Simulation summary

SiF2I adsorbate on a Si/Ti-terminated (131) slab of C54-type TiSi2 (bulk axes a < b < c) by rev-vdW-DF2 -> net atoms-in-molecules (AIM) charge of the adsorbate -0.75 e, work function change upon adsorption at one adsorbate per 1.11 nm² 0.51 eV, highest harmonic vibrational frequency of the adsorbate 827 cm^-1
Mo(321) with adsorbed SiH3SiH2 by rev-vdW-DF2 (remark: an adsorbate has partly split; some starts fell apart, so it may be short-lived) -> net atoms-in-molecules (AIM) charge of the adsorbate -0.91 e, work function change upon adsorption at one adsorbate per 1.11 nm² 0.08 eV, highest harmonic vibrational frequency of the adsorbate 2113 cm^-1
CoCp(CO)2 adsorbed on bare Cu2O(111), coverage 0.81 per nm², intact by r²SCAN+rVV10 (remark: the surface is metastable, as it has a lower form; a bond of the surface opens) -> net QTAIM charge of the adsorbate 0.33 e, vacuum energy level shift on adsorption -0.82 eV
Ir(C2H4)* on CO-precovered Ir(111), 3.9 CO nm⁻², 1.03 nm² cell by rev-vdW-DF2 -> net atoms-in-molecules (AIM) charge of the adsorbate 0.14 e, work-function difference between the surface with and without the adsorbate -0.58 eV, highest harmonic vibrational frequency of the adsorbate 3105 cm^-1
WOCl4 adsorbed on Si0.5Ge0.5(100)-(2×1), with one H on each dimer atom, coverage 0.82 per nm², intact by r²SCAN+rVV10 (remark: the gap nearly closes, so it's sensitive to the cell and method; one random arrangement of the alloy) -> net QTAIM charge of the adsorbate -0.13 e, vacuum energy level shift on adsorption 0.54 eV
SiCl2I adsorbed on the Si-terminated (10-11) surface of hexagonal MoSi2 by rev-vdW-DF2 (remark: the surface itself rearranges; some starts fell apart, so it may be short-lived) -> net atoms-in-molecules (AIM) charge of the adsorbate -0.34 e, work function change upon adsorption at one adsorbate per 1.07 nm² -0.24 eV, highest harmonic vibrational frequency of the adsorbate 518 cm^-1
Co(0001) with adsorbed CH3C(CH)NH2 by rev-vdW-DF2 -> net atoms-in-molecules (AIM) charge of the adsorbate -0.44 e, work function change upon adsorption at one adsorbate per 0.85 nm² -1.22 eV, highest harmonic vibrational frequency of the adsorbate 3396 cm^-1
atomic N adsorbed on GaN(0001), with OH on three in four of the top Ga atoms and H2O on the rest, coverage 0.95 per nm² by r²SCAN+rVV10 (remark: the slab has an unscreened polarization field; the surface is metastable, as it has a lower form; at best metastable, as a reacted form is lower in r2SCAN+rVV10; a bond of the surface opens) -> net QTAIM charge of the adsorbate -0.80 e, vacuum energy level shift on adsorption 0.04 eV, absolute net spin population of the adsorbate from Hirshfeld analysis 0.53 μB